DFT results

| Formula | Symmetry | System | Functional | Remark | Result |
|---|---|---|---|---|---|
| Cs2LiIrBr6 | P-3m1, trigonal | Se on the Br site, 1-in-18 replacement | SCAN+rVV10 | doubtful | calculated widest gap near the Fermi level 1.154 eV |
| MgNi2Ga | - | film, in (110) orientation,, ≈8 Å thick, Ga → Sn substitution at the outermost Ga sites | hybrid DFT (HSE06) | - | calculated band gap 0.00 eV |
| Pb3SnO6 | R-3, rhombohedral | - | AM05 | - | calculated widest gap near the Fermi level 0.885 eV; calculated gap between filled and empty levels 0.885 eV |
| ScZrRuFe(110) | F-43m, cubic | slab thickness = 4.5 Å | HSE03 | - | calculated band gap 0.00 eV |
| Sb4As2Te3S | Cm, monoclinic | - | r2SCAN+D3(BJ) | - | density 5.969 g/cm³; mean distance to the nearest neighbour 2.643 Å; lattice constant a 11.61 Å; lattice constant b 4.122 Å; lattice constant c 13.32 Å; β of the conventional cell 113.4 ° |
| cobalt sesquiselenide(0001) | R-3c, rhombohedral | slab thickness = 5.2 Å | PBEsol+DMFT | - | largest lasting moment of a d shell in the paramagnet 0.744 μB; largest instantaneous moment of a d shell 1.626 μB; mass enhancement of the quasiparticles 1.724 |
| TiTaSn4 | I4/mcm, tetragonal | Hf on the Ti site, 1-in-4 replacement | DFT-PBEsol | - | density of states within about 0.4 eV of the Fermi level 0.640 states/eV per atom |
| Fe4RhPt | F-43m | - | SOGGA11 | - | density of states within about 0.4 eV of the Fermi level 1.221 states/eV per atom; spin polarisation near the Fermi level 27.92 %; largest spin moment on one atom 2.178 μB |
| ZnGaAlS4 | I-4, tetragonal | Tl on the Zn site, 1-in-5 replacement | DD-PBE0 | - | calculated widest gap near the Fermi level 1.634 eV; calculated gap between filled and empty levels 1.182 eV; net spin moment of the cell 1 μB; largest spin moment on one atom 0.247 μB |
| SrLaAgS2Te | Cmcm | neutral S-on-Ag antisite, 36-atom cell | DFT (r2SCAN) | doubtful | net spin moment of the cell 0.333 μB; largest spin moment on one atom 0.080 μB |
| YRhZn4 | F-43m, cubic | neutral Rh vacancy, 24-atom simulation cell | DFT (r2SCAN) | - | mean outward shift of the defect site's first shell of neighbours 0.017 Å; largest shift of a host atom 0.074 Å |
| CdSnS2 | P4/mmm, tetragonal | neutral H at an interstitial site, 32-atom cell, chemical potentials of the pure elements | BEEF-vdW | doubtful: it includes the strain energy of another functional's geometry | formation energy 1.78 eV |
| Sr2MoW3S12 | C2, monoclinic | - | DFT (r2SCAN) | - | volume 23.8 Å³ per atom |
| Zr3Ru2Si4 | C2/m, monoclinic | neutral H at an interstitial site, 27-atom cell, chemical potentials of the pure elements | r2SCAN+rVV10 | - | formation energy 0.17 eV |
| Hf6CN | P-31c, trigonal | - | OFR2 | - | density of states within about 0.4 eV of the Fermi level 0.723 states/eV per atom |
| iron carbide | P6322, hexagonal | neutral Fe vacancy, 24-atom simulation cell | HISS | - | density of states within about 0.4 eV of the Fermi level 0.199 states/eV per atom; spin polarisation near the Fermi level -32.56 %; net spin moment of the cell 45.69 μB; largest spin moment on one atom 2.986 μB |
| 4H-GeC | P63mc | neutral Ge vacancy (site 1 of 2), 32-atom cell | DFT (r2SCAN) | - | net spin moment of the cell 0.000 μB; largest spin moment on one atom 0.436 μB |
| RhPtGa4 | P4/mmm, tetragonal | - | DFT-PBEsol | - | lattice constant a 4.136 Å; lattice constant c 5.929 Å |
| BaIrCu(100) | C2/m, monoclinic | slab thickness = 10.6 Å | PET-OMat-S (machine-learned potential) | - | surface energy 0.51 J/m² |
| Y2Pt2In3(110) | C2/m, monoclinic | slab thickness = 11.9 Å | MVS | - | calculated band gap 0.00 eV |
| BiSeBr | - | neutral Br vacancy in a sheet, 36-atom cell | DFT (r2SCAN) | doubtful | electron affinity 4.95 eV |
| La3GeS2 | P-3m1, trigonal | - | DFT-PBEsol | without LO-TO splitting | highest zone-center phonon frequency 235 cm⁻¹ |
| La3Pt2NiIn3 | P31m, trigonal | - | DFT (r2SCAN) | - | density of states within about 0.4 eV of the Fermi level 0.644 states/eV per atom |
| BaPdO3(100) | C2/m, monoclinic | slab thickness = 9.7 Å | hybrid DFT (HSE06) | - | surface energy 0.42 J/m² |